* gas-phase reaction YCl3(PH3) → YCl3 + PH3: a collision-limit estimate on r²SCAN-D4//PBE0-D3(BJ) (remark: not checked against measurements) log10(k∞,max/s⁻¹) at 200 °C 7.8, log10(k∞,max/s⁻¹) at 300 °C 9.3, log10(k∞,max/s⁻¹) at 400 °C 10.4